- CrMnPt6 (P4/mmm): DFT (r2SCAN) (remark: the magnetic order is undecided) max. atomic moment 4.11 μB, magnetization 0.00 T, absolute DOS spin polarization at EF 0.00 %, lowest energy among non-FM spin configurations, referenced to FM -1 meV per magnetic atom
- Hf3ZnN (Cmcm): DFT (r2SCAN) ΔHf -0.98 eV per atom
- tetragonal LaIr2Al9(211) surface (I41/amd, tetragonal): DFT (r2SCAN) surface energy per unit area 1.23 J/m²
- Li3LaP2 (P-3m1), gap: G0W0, wavelength: 589, thickness: 500: r²SCAN with independent particles and G0W0's gap polarization-dependent absorption edge shift 0.02 eV, α at λ = 589 nm 18.31 per μm, theoretical maximum solar cell efficiency for a film 500 nm thick 18.3 %, IPA optical dielectric constant 9.69
- tetragonal cadmium diarsenide (CdAs2) (I4122, tetragonal), (211) slab: DFT (r2SCAN) (remark: may be polar) surface energy per unit area 0.63 J/m²
- rhombohedral potassium metathioborate (KBS2) (R-3c, rhombohedral), copper in an interstitial position: r²SCAN+rVV10 Cu–host binding energy for a single guest atom -1.64 eV, ΔV on adding one Cu atom -9.4 Å3, change in total magnetization of the cell upon insertion of one Cu atom 1 μB
- L10 CoPt (P4/mmm), interstitial Mg: DFT (r2SCAN) intercalation voltage for one added Mg atom -0.50 V, ΔV on adding one Mg atom 21.4 Å3, change in total magnetization of the cell upon insertion of one Mg atom 0.62 μB
- triclinic NiV9O15(211) surface (P-1, triclinic): DFT (r2SCAN) WF 3.91 eV
- orthorhombic NaCa23Sn4O32 (Cmmm, orthorhombic): r²SCANh volume per atom 14.3 Å^3/atom
- rhombohedral Ca3Pd2 (R-3, rhombohedral): r²SCAN+rVV10 ρ 4.35 g cm⁻³, formation energy ΔEcp relative to the most competing phases -18 meV/atom, energy of cohesion 3.70 eV per atom, DOS at EF 0.37 per eV per atom
- orthorhombic Gd3Ni2Ga9 (Immm, orthorhombic): DFT (r2SCAN) ΔHf -0.60 eV per atom
- tetragonal magnesium germanium arsenide (MgGeAs2) (I-42d, tetragonal): DD-r²SCANH with spin-orbit coupling smallest vertical gap relative to the band gap Eg, both from DD-r2SCANH 0.00 eV
- orthorhombic Ca2HfO4(111) surface (Pbam, orthorhombic): DFT (r2SCAN) semi-local DFT electron affinity (EA) 0.87 eV, depth of the valence band maximum below the vacuum level in semilocal DFT 5.25 eV
- ZrCoBi (F-43m), (210) surface, no spin: r²SCAN+rVV10 (remark: may be polar) surface energy per unit area 2.03 J/m²
- tetragonal YSc2Mg2 (I4/mmm, tetragonal): DFT (r2SCAN) ρ 2.96 g cm⁻³, formation energy ΔEcp relative to the most competing phases 22 meV/atom, energy of cohesion 3.16 eV per atom, DOS at EF 0.89 per eV per atom
- hexagonal LaNi6Ge4(0001) surface (P-6m2, hexagonal), no spin: DFT (r2SCAN) surface energy per unit area 1.44 J/m²
- trigonal Sr5Nb4O15(0001) surface (P-3c1, trigonal): r²SCAN+rVV10 semi-local DFT electron affinity (EA) 2.22 eV, depth of the valence band maximum below the vacuum level in semilocal DFT 5.64 eV
- orthorhombic Sm2Se2S (Pnma, orthorhombic): r²SCAN+rVV10 ρ 6.67 g cm⁻³, formation energy ΔEcp relative to the most competing phases -12 meV/atom
- monoclinic Mn2Fe3Al4 (C2/m, monoclinic): DFT (r2SCAN) shear modulus of elasticity 68 GPa, Young's modulus (Y) 169 GPa
- monoclinic Ba2VO4(001) surface (P21/c, monoclinic): the study of adsorption in HSE06+D4 (starting from r²SCAN's structures) E_ads of OH (HSE06+D4) -1.27 eV
- triclinic (NO2)8Rh(AsF6)7F6 (P-1, triclinic): hybrid DFT (HSE06) calculated electronic band gap 2.24 eV
- monoclinic LiCu2As2 (C2/m, monoclinic): DFT (r2SCAN) ρ 5.75 g cm⁻³, formation energy ΔEcp relative to the most competing phases 14 meV/atom, energy of cohesion 3.27 eV per atom, DOS at EF 0.24 per eV per atom
- triclinic Ba7U7O24 (P1, triclinic), neutral oxygen vacancy: r²SCAN+U vacancy-induced change in total magnetic moment 0.00 μB
- tetragonal Ba2US6 (P42/nmc, tetragonal): DFT (r2SCAN) (remark: the magnetic order is undecided) magnetization M 0.22 μB/atom